First-principles data

| Compound | Symmetry | System | Method | Result |
|---|---|---|---|---|
| BaCuSn3 | I4mm | +0.5% biaxial strain in the (100) plane | r2SCAN+SOC | density of states within about 0.2 eV of the Fermi level 0.241 states/eV per atom |
| TaPt2 | Immm | - | MS2 | density of states within about 0.2 eV of the Fermi level 0.513 states/eV per atom; mean Fermi velocity 6.157 10⁵ m/s |
| Sc3PtZn2 | P-3m1 | - | optB86b-vdW | density of states within about 0.2 eV of the Fermi level 0.698 states/eV per atom |
| Sn5Ge2Si3 | R3m | P = 2 GPa | PBEsol | density of states within about 0.2 eV of the Fermi level 0.196 states/eV per atom |